Calculated properties

Crystal	Case	Functional	Remark	Result
bare CoSi2(111), ending in a Si-Co-Si trilayer	ordered monolayer of the phosphonic acid C4H11O3P (R-PO(OH)2 → RPO3H* + ½ H2, R = butyl), surface density 4.1 molecules per nm², 2 in each cell	rev-vdW-DF2	this kind of calculation missed its lab check; such tilts were far too large; a packing that reacted further is lower, so the layer may not last	mean θ_tilt (tail axis to surface normal) 34 deg
H interstitial near the Al2O3/4H-SiC(0001) interface	5.1 Å into 4H-SiC from interface 2, C face (000-1) of 4H-SiC against Al2O3, bonded to 1 C + 1 Si at charge +1 and to 3 Si at charge -1	DFT-HSE06	one site in one model	net magnetic moment (spin only) in charge state -1 0.00 Bohr magnetons; distance from the H atom to its nearest bonded neighbor, Si, in the -1 charge state 1.722 Å; IAO-based partial atomic charge on H at total charge -1 -0.29 e
low quartz (SiO2)	Ga–Cu complex (Ga_Si–Cu_i), lowest-energy configuration for each charge state	DFT-HSE06	the supercell may bias an open shell's anisotropy; not checked against measurements	lowest principal value of the force dipole tensor at defect charge q = +1, Fermi level at the top of the valence band (positive when it dilates the crystal) -1.8 eV; elastic dipole P_mid (intermediate eigenvalue, positive for outward expansion of the crystal), charge +1, E_F = VBM 1.7 eV; maximum eigenvalue of the elastic dipole tensor P_ij for q = +1 and E_F = E_VBM (positive = expansive) 7.8 eV
amorphous In-Ga-Zn oxide (In:Ga:Zn = 2:1:2)	O atom (bonded to 2 In and 1 Zn; 3.71 Å from the defect) at two interstitial H from a split H2 (charge 0; as one H on metal and a hydroxyl; the metals nearest to either H are Zn at 1.6 Å, In at 2.7 Å, In at 2.8 Å, Zn at 2.8 Å and In at 3.1 Å)	DFT-r2SCAN	not checked against measurements; a learned potential made the glass; with the core hole its sign may differ	O 1s BE shift (initial state only) vs. mean O BE of the defect-free film -1.05 eV; initial-state chemical shift of the O 1s XPS binding energy from the same atom's defect-free value -0.12 eV